| Formula | Space group | Functional | Result |
|---|---|---|---|
| trigonal VTiN2 | P-3m1, no. 164 | MACE-MPA-0 (machine-learned potential) | elastic constant C44 134.6 GPa; isotropic Poisson ratio (VRH) 0.297; longitudinal wave speed c_L in a polycrystal 9.267 km/s; aggregate shear-wave velocity V_S 4.979 km/s; Debye temperature from elastic wave velocities 787.2 K |
| tetragonal Pb2SnGe | P-4m2, no. 115 | MACE-MPA-0 (machine-learned potential) | elastic constant C44 8.98 GPa; isotropic Poisson ratio (VRH) 0.376; longitudinal wave speed c_L in a polycrystal 2.359 km/s; aggregate shear-wave velocity V_S 1.051 km/s; Debye temperature from elastic wave velocities 107.4 K |
| cubic Li2CdPb | Fm-3m, no. 225 | DFT (PBEsol) | elastic constant C44 34.90 GPa; isotropic Poisson ratio (VRH) 0.286 |
| tetragonal LuOBiS2 | P4/nmm, no. 129 | MACE-MPA-0+D3(BJ) (machine-learned potential) | elastic constant C44 7.28 GPa; isotropic Poisson ratio (VRH) 0.344 |
| LuGa2AlO6 | R3 | MACE-MPA-0+D3(BJ) (machine-learned potential) | elastic constant C44 81.08 GPa; isotropic Poisson ratio (VRH) 0.304; longitudinal wave speed c_L in a polycrystal 6.505 km/s; aggregate shear-wave velocity V_S 3.451 km/s; Debye temperature from elastic wave velocities 529.2 K |
| Cu2InAlTe4 | I-4 | SevenNet-l3i5 (machine-learned potential) | elastic constant C44 26.83 GPa; isotropic Poisson ratio (VRH) 0.318; longitudinal wave speed c_L in a polycrystal 3.617 km/s; aggregate shear-wave velocity V_S 1.870 km/s; Debye temperature from elastic wave velocities 201.6 K |
| tetragonal GaSc3N4 | P4/mmm, no. 123 | PET-OMat-S (machine-learned potential) | elastic constant C44 145.9 GPa; isotropic Poisson ratio (VRH) 0.213; longitudinal wave speed c_L in a polycrystal 8.752 km/s; aggregate shear-wave velocity V_S 5.286 km/s; Debye temperature from elastic wave velocities 777.8 K |
| rhombohedral In5Al2Sb7 | R3m, no. 160 | MACE-MPA-0 (machine-learned potential) | elastic constant C44 15.64 GPa; isotropic Poisson ratio (VRH) 0.310; empirically estimated Vickers hardness 2.787 GPa; longitudinal wave speed c_L in a polycrystal 3.616 km/s; aggregate shear-wave velocity V_S 1.898 km/s; Debye temperature from elastic wave velocities 194.6 K |